Simulation summary

lutetium indium selenide (LuIn7Se20) (Cm) was studied in r2SCAN+rVV10, where its net magnetic moment μ equals 0.0 Bohr magnetons per atom.